Calculated properties

r2SCAN+rVV10 run on free-standing HfO2 slab (parent phase: polar orthorhombic Pca21, orientation: (010), cation layers: 6), polar axis c, bare 2×1 supercell (53 Å²), 2 La_Hf and 1 V_O in the middle layers (remark: not checked against measurements; includes the doped film's leaving its phase; its sign can depend on which middle layer the dopants took) finished: change in the vacuum-level step ΔE_vac due to doping (high-E_vac minus low-E_vac surface, labeled before doping) = -1.73 eV
LDA on r2SCAN+rVV10 geometries run on free-standing Hf0.5Zr0.5O2 slab (parent phase: polar orthorhombic Pca21, orientation: (100), cation layers: 6), polar axis c, Hf and Zr in alternate planes, 1×2 cell, bare, doped with 1 N for O and 1 F for O per 51 Å² cell, dopants in the middle layers (remark: not checked against measurements; the doped film is only metastable; its sign can depend on which middle layer the dopants took) finished: change in the vacuum-level step ΔE_vac due to doping (high-E_vac minus low-E_vac surface, labeled before doping) = -0.39 eV